DFT results

The reaction OctPO3H2* → OctPO3H2 at a full inhibitor layer of octylphosphonic acid (bound by OctPO3H2 + OH* → PC8H17O3* + H* + H2O; 5.0 per nm²) on amorphous HfO2 with 6.7 OH per nm² (1.19 nm² cell) was studied in r²SCAN+rVV10 (remark: this method missed its lab check on layers' densities and losses; from a constrained structure, not a true saddle; one patch of a glass that a learned potential made), where its activation barrier equals 0.48 eV.
Within transition-state theory on rev-vdW-DF2//r²SCAN+rVV10, trimethylindium adsorbed on a full inhibitor layer of butanethiol (bound by BuSH → C4H9S* + ½ H2; 5.6 per nm²) on bare (100) face of TiN (1.78 nm² cell, gas at 10 Pa) (remark: not checked against measurements; its electronic state is in doubt; the reference layer relaxed to a lower form; with estimated vibrations) is found to have a log10 of the equilibrium fractional coverage by the intact molecule, ignoring reactions (250 °C) of -9.9.
Within transition-state theory on rev-vdW-DF2//r²SCAN+rVV10, trihydrido(trimethylamine)aluminium adsorbed on a full inhibitor layer of (dimethylamino)trimethylsilane (bound by SiMe3(NMe2) + H* → SiC3H9* + C2H7N; 2.8 per nm²) on amorphous SiO2 with 4.1 OH per nm² (1.45 nm² cell, gas at 10 Pa) (remark: not checked against measurements; one patch of a glass that a learned potential made; the slab has a lower form; with estimated vibrations) is found to have a log10 of the equilibrium fractional coverage by the intact molecule, ignoring reactions (250 °C) of -9.3.
The reaction [C2H5O]* + MoF6 → F* + [C2H5O]MoF5* at a full inhibitor layer of ethanol (bound by EtOH → C2H5O* + ½ H2; 6.7 per nm²), less one molecule per cell, on bare W(110) (1.48 nm² cell, gas at 10 Pa) was studied in transition-state theory on r²SCAN+rVV10 (remark: not checked against measurements; each molecule is taken to wait as the bound ion; from a constrained structure, not a true saddle; other bonds change too; the adsorbed precursor is ionized, so this holds only at about one per cell; the reference layer relaxed to a lower form; the top is only an upper limit; the top may be a constrained point on the way into the layer; with estimated vibrations), where its Arrhenius activation energy of the reaction from the adsorbed state (400 °C) equals 0.79 eV, its log10 of the prefactor of the reaction from the adsorbed state in s⁻¹ (400 °C) equals 12.3 and its log10 of the rate constant of the reaction from the adsorbed state in s⁻¹ (400 °C) equals 6.4.
The reaction C4H11O3Si* + H2O → Si(nBu)(OH)3 + OH* at a full inhibitor layer of butyltrihydroxysilane (bound by Si(nBu)(OH)3 → SiC4H11O3* + ½ H2; 5.1 per nm²) on clean Ru(0001) (1.57 nm² cell) was studied in RPBE//r²SCAN+rVV10 (remark: r2SCAN+rVV10 missed its lab check on layers' densities and losses), where its reaction energy (from the separated reactants to the separated products) equals -1.94 eV.